First-principles data

ordered MoS<sub>1.5</sub>Se<sub>0.5</sub> in No. 11 by r2SCAN+rVV10 (remark: doubtful: it includes the strain energy of another functional's geometry) → energy relative to the Pmm2 ordering -0.760 meV atom⁻¹
double perovskite Ba<sub>2</sub>ScTaO<sub>6</sub>, P4/mmm atomic arrangement with 100% mixed pairs by MACE-MPA-0+D3(BJ) (machine-learned potential) → energy relative to the Pmm2 ordering -64.70 meV atom⁻¹
yttrium scandium aluminum nitride YSc<sub>2</sub>AlN<sub>4</sub> in No. 47 by PBEsol → energy relative to the Pmm2 ordering -53.27 meV atom⁻¹
HgCdSeTe in I-4m2 by SCAN (remark: doubtful: it includes the strain energy of another functional's geometry) → energy relative to the Pmm2 ordering -2.201 meV atom⁻¹
ordered InP<sub>0.5</sub>Sb<sub>0.5</sub> in No. 115, P-4m2 atomic arrangement with 33% mixed pairs by LDA (remark: doubtful: it includes the strain energy of another functional's geometry) → energy relative to the Pmm2 ordering -3.569 meV atom⁻¹